DFT-LDA run on Ti2Ni3 [C2/m] finished: electronic density of states near the Fermi level (within about 0.2 eV) = 0.955 states/eV per atom
rev-vdW-DF2 run on In2B2AsSb3 [Pmm2] finished: electronic density of states near the Fermi level (within about 0.2 eV) = 0.168 states/eV per atom